* CuPS3 (space group No. 136), at 2 GPa: r²SCAN+D4 lowest zone-center optical phonon frequency (negative if imaginary) 45.75 1/cm, mean high-frequency relative permittivity 7.037, orientationally averaged refractive index in the long-wavelength limit 2.653
* In3Ga3Al2P8 (space group No. 160): PBEsol formation energy per atom -0.35 eV per atom
* Na4ZnAs2 (space group R-3m): AK13 mean high-frequency relative permittivity 4.139, orientationally averaged refractive index in the long-wavelength limit 2.034
* NbCoSi (space group No. 129): PBEsol bulk modulus K 229 GPa
* NaLiHgF6 (space group P312): HSE06 formation energy per atom -1.65 eV per atom
* ScInY2N4 (space group C2/m): HISS calculated minimum direct band gap 2.885 eV, G_Hill 121.2 GPa, VRH Young's modulus 301.4 GPa, Poisson's ratio from the Hill-averaged bulk and shear moduli 0.244, speed of sound (longitudinal, polycrystalline) 7.561 km s⁻¹, transverse sound velocity vt of the polycrystalline aggregate 4.402 km s⁻¹
* PbB2ZrS5O (space group P1): SevenNet-l3i5 (machine-learned potential) transverse sound velocity vt of the polycrystalline aggregate 1.910 km s⁻¹, Debye temperature derived from elastic moduli 230.4 K
* Cu4SnSiS6 (space group No. 8): PET-OMat-S (machine-learned potential) (remark: without LO-TO splitting) highest Γ-point phonon frequency 500 1/cm
* Sr2Ca2Mg2AsP3 (space group Cm): r2SCAN mean high-frequency relative permittivity 7.231, orientationally averaged refractive index in the long-wavelength limit 2.689
* Sc3Ru2Cu (space group No. 65): PBEsol volume 16.0 Å³ per atom
* Mo3Co (space group Pm-3n): PBEsol bulk modulus K 270 GPa
* Nb2C (space group No. 164), -3.6% uniaxial strain along [0001]: CHGNet 0.3.0 (machine-learned potential) volume 14.4 Å³ per atom
* W3MoS4O4 (space group No. 6), -2% uniaxial strain along [100]: HSE06+D3(BJ) calculated minimum direct band gap 1.852 eV
* TiZnIn2 (space group No. 123): WC (remark: doubtful: differences from other cells or methods may come from unequal k-meshes, smearings or other settings) G_Hill 58.23 GPa, VRH Young's modulus 145.8 GPa, elastic stiffness constant C11 173.7 GPa, elastic stiffness constant C12 62.23 GPa, elastic stiffness constant C13 61.15 GPa, elastic stiffness constant C33 166.1 GPa
* Fe2CoPt6Ni3 (space group No. 12): PBEsol D(E) averaged from about 0.4 eV below to about 0.4 eV above EF 1.080 states/eV per atom, spin polarization near the Fermi level -49.73 %, G_Hill 108.2 GPa, VRH Young's modulus 282.9 GPa, highest zone-center phonon frequency of the computed cell 248.6 1/cm, maximum local spin moment 3.129 μB
* CaAl2C2 (space group No. 164): PET-MAD-S 1.6 (machine-learned potential) bulk modulus K 124 GPa
* In3Ga2Al2As7 (space group No. 160): PBEsol (remark: without LO-TO splitting) highest Γ-point phonon frequency 367 1/cm
* In2P2S2Te5Se (space group No. 1): PBEsol lowest zone-center optical phonon frequency (negative if imaginary) 26.15 1/cm
* Ga4P3As (space group R-3m), on the lattice of In4P3As: optB88-vdW calculated bandgap 0.00 eV [measured: GaP0.75As0.25 (alloy, F-43m): band gap 2.12 eV (300 K, indirect, single-crystal epitaxial film, optical measurement)]
* BaZn2P2 (space group No. 69): HSE06 calculated bandgap 0.00 eV
* PbLa2TiO6 (space group No. 14): SOGGA (remark: doubtful: it includes the strain energy of another functional's geometry) formation energy per atom -2.86 eV per atom
* LiTiPdTl (space group No. 216): BEEF-vdW mh* (harmonic average over directions) 1.032 m_0, G_Hill 36.65 GPa, VRH Young's modulus 97.14 GPa, elastic stiffness constant C11 114.0 GPa, elastic stiffness constant C12 81.99 GPa
* LiScCuAl (space group No. 216): PBEsol bulk modulus K 86 GPa
* CaAgSeCl (space group No. 166), +3% biaxial strain in the (0001) plane, other dimensions held: MACE-MPA-0+D3(BJ) (machine-learned potential) (remark: without LO-TO splitting) highest Γ-point phonon frequency 244 1/cm
* HfSH2 (space group Pmn21): r2SCAN (remark: without LO-TO splitting) highest Γ-point phonon frequency 1495 1/cm
* Ga2At3 (space group No. 141), -0.75% biaxial strain in the (110) plane: PBEsol (remark: without LO-TO splitting) highest Γ-point phonon frequency 122 1/cm
* K2SrLa3Ca6 (space group I4mm): PBEsol Debye temperature derived from elastic moduli 158.8 K
* Co5Pd (space group No. 164): PBEsol lowest zone-center optical phonon frequency (negative if imaginary) 72.53 1/cm
* KAlSeTe (space group No. 24), +3.6% uniaxial strain along [010]: r2SCAN lowest zone-center optical phonon frequency (negative if imaginary) 42.22 1/cm, mean high-frequency relative permittivity 4.680, orientationally averaged refractive index in the long-wavelength limit 2.163
* Sr2Pd2Mn2Si3Ge (space group No. 5): PET-OMat-S (machine-learned potential) G_Hill 54.22 GPa, VRH Young's modulus 134.2 GPa, highest zone-center phonon frequency of the computed cell 353.5 1/cm, mixing enthalpy with respect to I-4m2 SrPdMnGe2 and I-4m2 SrPdMnSi2 1.187 meV/atom, Poisson's ratio from the Hill-averaged bulk and shear moduli 0.237, speed of sound (longitudinal, polycrystalline) 5.114 km s⁻¹
* NbIrCo (space group No. 194), +2.4% uniaxial strain along [11-20]: LDA (VWN) D(E) averaged from about 0.2 eV below to about 0.2 eV above EF 0.806 states/eV per atom
* InAl3P2Sb2 (space group No. 8), -1% biaxial strain in the (001) plane: r²SCAN+SOC volume 25.5 Å³ per atom